DFT results

* H<sub>2</sub>SO<sub>5</sub>-induced Ge–Ge bond oxidation in a GeH(OH)<sub>2</sub>-GeH<sub>3</sub> cluster modeling elemental Ge under aqueous conditions, microsolvated by 3 additional waters, 1 M etchant with its components preassociated, oxidation via a stepwise route: r²SCAN-D4/SMD//B3LYP-D4 (remark: this method missed its lab check; B3LYP-D4 and ωB97M-V disagree, so the saddle may be misplaced; ωB97M-V's barriers for Ge and SiGe are far above those from measured etch rates) maximum Gibbs energy rise from the reactants or any minimum to a later transition state at 25 °C 47.3 kJ/mol, log₁₀(k<sub>TST</sub>/s⁻¹) per bond (25 °C, [preassociated etchant] = 1 M) 4.5